Compound, Space group, Case, Functional, Remark, Result, observed
ordered Ga0.5Al0.5NO4, C2, biaxially strained by -0.8% in the (001) plane, SevenNet-0 (machine-learned potential), -, "energy relative to the unstrained cell 0.270 meV/atom; mean in-plane stress, positive in tension -0.487 GPa", -
cubic AlAs, -, biaxially strained by -3% in the (001) plane, GFN1-xTB (tight binding), -, "energy relative to the unstrained cell 10.44 meV/atom; mean in-plane stress, positive in tension -2.708 GPa", -
Cu2V2O7, C2/m, -, PBE, -, computed smallest direct gap 0.800 eV, -
WNbTe4, -, free-standing 2D crystal, PBE, -, work function 4.97 eV, -
ordered Ba0.5Sr0.5ZrO3, Pmm2, -, vdW-DF-cx, doubtful, electron effective mass 0.48 m_e, -
TaO2, Pbca, -, PBE, -, density 10.80 g/cm³; mean distance to the nearest neighbour 2.062 Å; lattice constant a 4.972 Å; lattice constant b 5.360 Å; lattice constant c 9.828 Å; shortest distance from Ta to another atom 2.037 Å, TaO2 (P42/mnm): density = 9950 kg/m³
NiCoFe, I4mm, -, PBE, -, formation energy 0.00 eV/atom, -
Bi2MnCd, P4/nmm, -, r2SCAN, not the ground state, density of states within about 0.2 eV of the Fermi level 0.636 states/eV per atom; spin polarisation near the Fermi level -22.74 %; largest spin moment on one atom 3.919 μB, -